* RbCo$_{3}$O$_{6}$ (C2/m, monoclinic): PET-OMat-S (machine-learned potential) bulk modulus K 53 GPa
* Hf3VCo4Si4 (Pm): TASK mean density of states in a window of roughly ±0.4 eV centred on E$_{F}$ 0.615 states/eV per atom
* Pd5Ag (P4/mmm): HSE03 mean density of states in a window of roughly ±0.4 eV centred on E$_{F}$ 1.073 states/eV per atom
* In$_{2}$AlPSb$_{2}$ (Pm, monoclinic): r²SCAN (remark: doubtful: the gap is so narrow that the bands may be inverted) hole eff. mass (directional harmonic avg.) 0.102 m_e
* Rb$_{2}$SrZn$_{2}$Se$_{3}$S (Cm, monoclinic): r²SCAN CBM effective mass 0.27 m_e
* Rb$_{2}$NaHgF$_{6}$ (Fm-3m, cubic), In-for-Hg substitution (InHg), 1 out of 4: LDA (remark: doubtful: the average over energy may be far from the value at the Fermi level itself, and can even change the other way) mean density of states in a window of roughly ±0.4 eV centred on E$_{F}$ 0.386 states/eV per atom
* BaMg$_{2}$AgSi (Fmm2, orthorhombic): PBEsol volume 24.5 A^3/atom
* zinc-blende HgSe (F-43m), Li substituting for Hg, 1 in 16: HSE06 (remark: doubtful: it includes the strain energy of another functional's geometry) substitutional energy -0.77 eV
* VCr(1 1 1) (Fd-3m, cubic), 6.6 Å thick layer: r²SCAN surface energy 3.53 J/m²
* Cu$_{2}$GeS$_{3}$ (Imm2, orthorhombic), I-for-S substitution (IS) (next to 2 Cu and 2 Ge), 1 out of 15: vdW-DF3-opt1 mean density of states in a window of roughly ±0.4 eV centred on E$_{F}$ 0.157 states/eV per atom
* Y$_{2}$FePt$_{3}$Ge$_{4}$ (P-4m2, tetragonal): PBEsol+DMFT highest long-lived on-site d-electron moment in the paramagnetic (PM) phase 0.750 μ_B, maximum short-time (τ = 0) d-shell moment 1.918 μ_B
* PdAuAg6 (P-6m2), Zn substituting for Au, 1 in 6: PET-OMat-S (machine-learned potential) substitutional energy 0.06 eV
* AuAlS2 (C2/c), (001) surface, 5.8 Å film: r2SCAN+SOC electron affinity 3.70 eV
* Ba2Pd4As2BiSb (Cmcm): PBEsol (remark: doubtful: it relaxed to a cell whose proportions differ from the given one's by over 8%) mean density of states in a window of roughly ±0.4 eV centred on E$_{F}$ 0.439 states/eV per atom, energy relative to the composition-weighted average of BaPd$_{2}$AsSb and BaPd$_{2}$AsBi in their I4/mmm forms 1.903 meV per atom
* W$_{2}$Mo$_{3}$S$_{4}$Se$_{6}$ (Cm, monoclinic): rVV10 (remark: doubtful) CBM effective mass 0.72 m_e
* Sc$_{3}$PtGa$_{2}$Al$_{3}$(10-10) (P-62m, hexagonal), 17.3 Å thick layer: v2-sregTM calculated band gap 0.00 eV